First-principles data

formula, space group, functional, G [GPa], modulus of elasticity [GPa], Poisson's ratio ν, calculated density [g/cc], bulk modulus under hydrostatic loading [GPa], universal anisotropic index, experiment
tetragonal Co2NiGa4 intermetallic, "I4/mmm, No. 139", r²SCAN, 70.9, 184, 0.30, 8.27, 154, 0.99, -
triclinic yttrium copper tungsten oxide (YCuW2O8), "P-1, No. 2", r²SCAN, 49.4, 127, 0.28, 6.97, 85.1, 1.4, -
cubic palladium chromium selenide (PdCr2Se4), "Fd-3m, No. 227", r²SCAN, 13.0, 37.0, 0.42, 6.03, 81.1, 4.1, -
orthorhombic Y5ScZn4 intermetallic, "Pmmm, No. 47", r²SCAN, 36.6, 91.1, 0.24, 5.18, 59.4, 0.55, -
orthorhombic sodium metagermanate, "Cmc21, No. 36", r²SCAN, 30.2, 77.6, 0.29, 3.36, 60.0, 0.65, density 3.31 g/cm³ (295 K)
orthorhombic MoPt2 intermetallic, "Immm, No. 71", r²SCAN, 146, 375, 0.29, 17.8, 296, 0.49, -
hexagonal indium gallium germanide (In3Ga4Ge2), "P-62m, No. 189", r²SCAN, 10.7, 30.2, 0.41, 6.67, 54.4, 0.04, -
monoclinic Au3In4 intermetallic, "C2/m, No. 12", r²SCAN, 19.1, 53.1, 0.39, 10.9, 78.2, 1.9, -
cubic ordered Hf0.5Zr0.5Mo2, "F-43m, No. 216", r²SCAN, 66.1, 179, 0.35, 9.99, 201, 0.06, -
monoclinic calcium silver oxide (CaAgO2), "C2/m, No. 12", r²SCAN, 47.7, 125, 0.30, 5.59, 105, 0.19, -
hexagonal Na2AuSn3 intermetallic, "P63/mmc, No. 194", r²SCAN, 20.1, 51.9, 0.29, 6.49, 40.1, 0.49, -
cubic barium magnesium nickel hydride (BaMgNiH4), "P213, No. 198", r²SCAN, 30.2, 75.4, 0.25, 4.17, 50.3, 0.02, -
Ti4Rh5Al, P4/mmm, r²SCAN, 64.0, 174, 0.36, 8.44, 206, 0.15, -
rhombohedral magnesium thioaluminate, "R-3m, No. 166", r2SCAN+rVV10, 23.8, 60.3, 0.27, 2.39, 37.8, 1.9, -
Mg5Ag4Au, P4/mmm, r²SCAN, 31.6, 83.0, 0.31, 6.96, 74.7, 2.8, -
hexagonal zirconium rhodium selenide (Zr6RhSe2), "P-62m, No. 189", r²SCAN, 64.2, 165, 0.29, 7.47, 128, 0.05, -
triclinic Rb7SmFe6O2(PO4)8, "P-1, No. 2", r2SCAN+U, 25.0, 64.6, 0.29, 3.75, 50.6, 1.1, -
monoclinic ScAu8Zn2 intermetallic, "C2/m, No. 12", r²SCAN, 31.1, 86.6, 0.39, 15.5, 134, 1.1, -
Ca3TeO4Br2, Amm2, r²SCAN, 15.0, 40.3, 0.34, 4.10, 37.3, 21, -
Mn2Co3Ga, Cmmm, r²SCAN, 99.5, 249, 0.25, 8.36, 165, 0.96, -
hexagonal YNi4Cu intermetallic, "P-6m2, No. 187", r²SCAN, 73.1, 190, 0.30, 7.97, 156, 0.08, -
La2YS3, P-3m1, r²SCAN, 43.1, 111, 0.29, 5.34, 88.2, 2.6, -
cubic Sc2GeSe4, "Fd-3m, No. 227", r2SCAN+rVV10, 8.4, 24.1, 0.43, 4.46, 56.7, 0.00, -
tetragonal Ba5Pd2Ga intermetallic, "I4/mcm, No. 140", r²SCAN, 9.3, 24.7, 0.32, 5.45, 23.1, 0.32, -